First-principles data

reaction ZrCl2* + H* → ZrCl* + HCl* on Si-terminated ZrSi2(021) (axes c < a < b) by rev-vdW-DF2 (remark: this method puts whole depositions too far uphill) => reaction energy for separately adsorbed reactants and products 2.06 eV
amorphous TiO2 with 4.1 OH per nm², reaction O-H* + Hf(NMe2)4 → O-Hf(NMe2)3* + HNMe2 (Hf(NMe2)4 = tetrakis(dimethylamido)hafnium) at a full inhibitor layer of aniline (bound by aniline + OH* → C6H6N* + H2O; 2.7 per nm²), 1.46 nm² cell, gas at 10 Pa by transition-state theory on optB88-vdW//r2SCAN+rVV10 (remark: not checked against measurements; a surface atom is drawn up, over an unknown barrier; one patch of a glass that a learned potential made; with estimated vibrations) => common logarithm of the net per-site reaction rate in s⁻¹ at 150 °C, competition from other reactions ignored -1.5, common logarithm of the net per-site reaction rate in s⁻¹ at 250 °C, competition from other reactions ignored 2.2, common logarithm of the net per-site reaction rate in s⁻¹ at 350 °C, competition from other reactions ignored 3.7
free-standing cubic (P4̄3m) HfO₂(111) slab with 5 cation layers, NH-for-O exchange at a coverage of 2 per 44 Å² on each surface by one-shot HSE06 on r2SCAN+rVV10 orbitals and geometries (remark: not checked against measurements) => bulk energy of the parent phase with respect to monoclinic P21/c bulk 184.8 meV per cation
cubic aluminum (Fm3̄m, #225), exchange of a solute Sn atom with a neighboring Al vacancy, d = 2.83 Å, Δ(x, y, z) = (0, 0.5, 0.5) in fractional coordinates by PBEsol + a wind-force scattering model (remark: the same calculation in r2SCAN missed its lab check) => electron-wind coefficient K = Z*_wind ρ for current along the jump (negative for a push along the electron flow) -183 μΩ·cm
Cu (Fm-3m), free-standing 0.62 nm thick (111) film, 3 atomic layers, with 9 H atoms/nm² adsorbed in an ordered layer on the top face, 300 K, current along [1-21] by PBEsol on rescaled r2SCAN geometries (remark: not checked against measurements) => G_ball/W (ΔEF = -0.2 eV) 7.78 G₀/nm, G_ball/W (ΔEF = -0.1 eV) 7.10 G₀/nm, G_ball/W (ΔEF = +0.1 eV) 6.32 G₀/nm, G_ball/W (ΔEF = +0.2 eV) 6.85 G₀/nm
La-substituted m-phase Hf₀.₅Zr₀.₅O₂ (P21/c) with a La cation fraction of 18.8% and a compensating O-vacancy fraction of 4.69%, zero external stress, random alloy modelled by one Hf₁₃Zr₁₃La₆O₆₁ SQS by r2SCAN+rVV10 (remark: not checked against measurements; the polar phase is strongly distorted) => ΔE vs. Pca2_1 29.2 meV per formula unit
am-In₂O₃, In atom (neighbours O at 2.02, 2.04, 2.08 and 2.14 Å; nearest metal In at 3.33 Å; 2.19 Å from the defect) at an O vacancy (charge +2; the missing O was bonded to 4 In; nearest metals In at 2.1 Å, In at 2.2 Å, In at 2.9 Å, In at 3.0 Å and In at 3.9 Å) by HSE06 on r2SCAN geometries (remark: such values missed their lab check, which had only other elements; a learned potential made the glass) => C_Q (e²qQ/h) of ¹¹⁵In 319 MHz, asymmetry parameter of the nuclear quadrupole interaction 0.60
Si₀.₅Ge₀.₅(100)-(2×1), initially with one H on each dimer atom, in which 4.9 H per nm² have been swapped for Cl, reaction H(surface) + HCl(g) → Cl(surface) + H2(g), 1.23 nm² supercell by rev-vdW-DF2//r2SCAN+rVV10 (remark: r2SCAN+rVV10 missed its lab check on metals; one random arrangement of the alloy) => average ΔE of reaction over the coverage range from zero to the present coverage -0.77 eV, average reaction energy from 3.3 per nm² to this coverage -0.62 eV